Within r2SCAN+rVV10, GePtSe (Pca2_1) is found to have a largest principal effective mass of holes of 0.59 mₑ, an energy separation between the highest and second-highest valence bands at the VBM k-point of 0.63 eV, a smallest splitting between the lowest and next conduction bands near the conduction band minimum of 0.29 eV, a minimum splitting between the top two valence bands near the VBM of 0.23 eV, a splitting between the spin-up and spin-down conduction band minima of 0.00 eV and an absolute VBM offset between spin channels of 0.00 eV.
Ca5Si2N6 (C2/m) was studied in r²SCAN, where its largest principal effective mass of holes equals 6.05 mₑ, its energy separation between the highest and second-highest valence bands at the VBM k-point equals 0.19 eV, its minimum direct CB1–CB2 splitting near the CBM equals 0.08 eV, its minimum splitting between the top two valence bands near the VBM equals 0.03 eV, its splitting between the spin-up and spin-down conduction band minima equals 0.00 eV and its absolute VBM offset between spin channels equals 0.00 eV.
Cl2SeZn2 (I-4m2) was studied in r2SCAN+D4 (remark: or more), where its largest principal effective mass of holes equals 50 mₑ.
AsI2In3Te2 (P3m1) was studied in r2SCAN+rVV10, where its largest principal effective mass of holes equals 38.35 mₑ, its energy separation between the highest and second-highest valence bands at the VBM k-point equals 0.00 eV, its smallest splitting between the lowest and next conduction bands near the conduction band minimum equals 0.60 eV, its minimum splitting between the top two valence bands near the VBM equals 0.00 eV and its mean conduction-band effective mass parallel to the layers equals 0.10 mₑ.